compound; space group; case; lab value; functional; remark; result
orthorhombic Ga3N2P; #44; -; -; HSE06; -; ΔEf -0.36 eV per atom
monoclinic Mo2S6W; #8; free-standing 2D crystal, 1 ML; -; HSE12+SOC; -; electron effective mass 0.33 m_e
CaMg5InGa; C2/c; -; -; r²SCAN; -; average volume per atom 23.7 Å³/atom
tetragonal CoGa4Rh3; #123; -; -; PBEsol; -; lowest Γ-point phonon frequency excluding acoustic modes (imaginary reported as negative) 67.64 cm^-1
monoclinic thallium(I) metaphosphate (TlPO3); #14; (001) face, slab thickness = 12.1 Å; -; HSE06; -; VBM depth below vacuum 7.44 eV
monoclinic CdS3Zn2 (010) surface; #9; slab thickness = 5.9 Å; -; r²SCAN; -; γ_surf 0.54 J/m^2
hexagonal PdSn (10-10) surface; #194; slab thickness = 7.1 Å; bulk PdSn (B31, Pnma): band gap 0 eV (a metal, no gap); HSE06; -; theoretical bandgap 0.00 eV
cubic CaCu4Rh; #216; Vac_Ca^{0} center, 24-atom host supercell; -; r²SCAN; -; DOS near EF (about ±0.4 eV) 0.411 states/eV per atom
trigonal Ag2AlCu2; #156; Vac_Ag^{0} center (next to 6 Ag and 6 Cu), 40-atom host supercell; -; PBEsol; -; DOS near EF (about ±0.4 eV) 0.285 states/eV per atom
BaInRh2; -; thin film exposing the (10-10) face, ca. 12 Å thick, in the ordered crystal's own setting; -; r²SCAN; -; DOS near EF (about ±0.2 eV) 0.585 states/eV per atom
KNbO3; Fd-3m; Rb substituting for K, 1 in 8; -; BEEF-vdW; doubtful: the result may have an error that comes from the set-up or the analysis; "theoretical maximum bandgap in the neighbourhood of the Fermi energy 2.691 eV; theoretical energy separation between the highest filled and lowest empty states 2.691 eV"
hexagonal GeNaSb; #186; -; -; PET-OMat-S (machine-learned potential); -; "Hill shear modulus 15.12 GPa; VRH-averaged elastic modulus E 38.38 GPa; C11 62.19 GPa; C12 16.55 GPa; C13 14.47 GPa; C33 40.04 GPa"
tetragonal CoSb2Sm (100) surface; #129; slab thickness = 6.4 Å; -; PBEsol+DMFT; 4f levels left out; theoretical bandgap 0.00 eV
rhombohedral Ga2MgTe4; #166; -; -; r2SCAN+D3(BJ); -; "cell length a 4.215 Å; c 41.85 Å"
monoclinic AlGaP2; #8; -; -; PBEsol; -; orientationally averaged effective hole mass (harmonic average) 0.273 m_e
LaMnAl3; R-3m; Co substituting for Mn, 1 in 7; -; r2SCAN+rVV10; -; DOS near EF (about ±0.4 eV) 0.330 states/eV per atom
hexagonal Au7Cu2 (10-10) surface; #189; slab thickness = 13.3 Å; -; HSE06; doubtful; work function φ 5.00 eV
monoclinic CuTa5 (110) surface; #12; slab thickness = 12.8 Å; -; HSE12s; -; DOS near EF (about ±0.2 eV) 0.770 states/eV per atom
tetragonal Al4Fe4Ga4Sc; #139; Tl_Al center, 25% Tl doping; -; LDA; -; "DOS near EF (about ±0.4 eV) 0.638 states/eV per atom; spin polarisation near the Fermi level -28.79 %; cell spin magnetic moment 5.024 μ_B; maximum spin magnetic moment on a single atom 1.312 μ_B"
monoclinic S3TeW2; #12; free-standing 2D crystal, 2-layer-thick film; -; GLLB-SC; -; electron effective mass 0.43 m_e
tetragonal CoHfSi2Zr; #119; -; -; HSE06; -; average volume per atom 16.9 Å³/atom
tetragonal AgBiCu2F8; #97; Ag_i^{0} center, 24-atom simulation cell, with respect to the elemental phases; -; LDA; doubtful: it includes the strain energy of another functional's geometry; formation enthalpy 0.61 eV
Cu2SnS2Se; Cmc21; (110) surface, 5.8 Å film; -; N12-SX; -; theoretical direct gap Eg,dir 1.649 eV
rhombohedral FeO6Sc2Sr; #148; Co_Fe center, on 1 of 4 sublattice sites; -; r2SCAN+rVV10; -; "DOS near EF (about ±0.4 eV) 0.158 states/eV per atom; spin polarisation near the Fermi level 62.84 %; cell spin magnetic moment 15 μ_B; maximum spin magnetic moment on a single atom 3.074 μ_B"